First-principles data

Compound & Case & Method & Remark & Impurity segregation energy at the most favourable site with respect to a substitutional lattice site in bulk NiAl (negative = exothermic) [eV] \\
\hline
Ta substituting for Al at the Σ9 (221)[1-10] symmetric tilt grain boundary in CsCl-type NiAl & one solute atom per 0.74 nm² & RPBE & not checked against measurements & -0.64 \\